DFT results

Calculations on a dilute Cu solute in TaRu7 (space group P-6m2) with DFT (r2SCAN) yield a dilute heat of solution of Cu of 0.40 eV, a solution energy of Cu at the solubility limit of 0.40 eV, a ΔV_rel(Cu) of -1.5 Å³ and a ΔH_sol(saturation) − ΔH_sol(elemental reference) of 0.00 eV.
Calculations on an isolated Cu impurity in HfTa₅C₆ (space group C2/m) with DFT (r2SCAN) yield a dilute heat of solution of Cu of 2.58 eV, a solution energy of Cu at the solubility limit of 2.58 eV, a ΔV_rel(Cu) of -2.1 Å³ and a ΔH_sol(saturation) − ΔH_sol(elemental reference) of 0.00 eV.
Calculations on an isolated Cu impurity in Ti₂TaC₃ (space group Pnma) with DFT (r2SCAN) yield a dilute heat of solution of Cu of 2.09 eV, a solution energy of Cu at the solubility limit of 2.09 eV, a ΔV_rel(Cu) of 8.4 Å³ and a ΔH_sol(saturation) − ΔH_sol(elemental reference) of 0.00 eV.
Calculations on an isolated Cu impurity in ScZr₃N (space group Pm3̄m) with DFT (r2SCAN) yield a dilute heat of solution of Cu of 0.04 eV, a solution energy of Cu at the solubility limit of 0.57 eV, a ΔV_rel(Cu) of -9.0 Å³ and a ΔH_sol(saturation) − ΔH_sol(elemental reference) of 0.53 eV.